[DFT (r2SCAN)] Ca₂PdTiO₆ (space group No. 14): formation energy = -2.55 eV per atom
[r2SCAN+rVV10] Zr₃IrTe₃ (space group No. 176): formation energy = -0.84 eV per atom
[DFT (r2SCAN)] AlB2-type thorium disilicide: formation energy = -0.62 eV per atom [measured: formation enthalpy = -174.1 kJ/mol (hexagonal, 298 K)]
[DFT (r2SCAN)] CuPt-ordered Ga₂SbAs: formation energy = -0.30 eV per atom
[DFT (r2SCAN)] Cs₂BrClF₂ (space group No. 166): formation energy = -2.01 eV per atom
[r2SCAN+rVV10] LiGeI3 (space group P1): formation energy = -0.70 eV per atom
[optB86b-vdW] TaMoN (space group P4/nmm): formation energy = -0.90 eV per atom
[DFT (r2SCAN)] RbSb(BF₄)F₃ (space group No. 146): formation energy = -2.89 eV per atom
[DFT (r2SCAN)] NbSiB (space group No. 63): formation energy = -0.60 eV per atom
[DFT (r2SCAN)] NaLiWO4 (space group Cmcm): formation energy = -2.34 eV per atom
[DFT (r2SCAN)] Y2Zr3O9 (space group P-1): formation energy = -3.79 eV per atom
[DFT (r2SCAN)] TlPbBi (space group No. 187): formation energy = 0.08 eV per atom
[r2SCAN+rVV10] LaAcI₂Br₄ (space group No. 6): formation energy = -2.16 eV per atom
[r2SCAN+rVV10] TlIF₄ (space group No. 71): formation energy = -1.65 eV per atom
[DFT-PBEsol] ThSnSe (space group No. 129): formation energy = -1.26 eV per atom
[vdW-DF3-opt2] NaZnP (space group No. 129): formation energy = -0.42 eV per atom
[DFT (LDA)] Ti₂V₂BeC₄ (space group No. 156): formation energy = -0.67 eV per atom
[r2SCAN+rVV10] double perovskite Ba₂CdTeO₆: formation energy = -2.25 eV per atom
[DFT (r2SCAN)] Li₄ZnO₃ (space group No. 5): formation energy = -1.89 eV per atom
[DFT (r2SCAN)] LiCuZn₂ (space group No. 51): formation energy = -0.14 eV per atom
[DFT (r2SCAN)] LiCuCdS₂ (space group No. 156): formation energy = -0.80 eV per atom
[DFT (r2SCAN)] LiGeCl₃ (space group No. 161): formation energy = -1.30 eV per atom
[r2SCAN+rVV10] Ca₂Ni₂CN (space group No. 123): formation energy = -0.38 eV per atom
[r2SCAN+rVV10] ZnSb₂ (space group No. 20): formation energy = 0.00 eV per atom
[DFT (r2SCAN)] Ca₄Al₄Si₄H₃ (space group No. 156): formation energy = -0.46 eV per atom
[DFT (r2SCAN)] ZrIrGe (space group No. 189): formation energy = -0.92 eV per atom
[r2SCAN+rVV10] YPtAs (space group No. 194): formation energy = -1.38 eV per atom
[r2SCAN+D4] SbTeCl₉ (space group No. 173): formation energy = -0.84 eV per atom
[DFT (r2SCAN)] ScRh₂Sb (space group No. 139): formation energy = -0.86 eV per atom
[r2SCAN+rVV10] NaHf₂S₄ (space group No. 10): formation energy = -1.78 eV per atom
[r2SCAN+D4] TiNbS₆ (space group No. 6): formation energy = -1.06 eV per atom
[DFT (r2SCAN)] Zn₆Ge₃Se₅S₇ (space group No. 17): formation energy = -0.69 eV per atom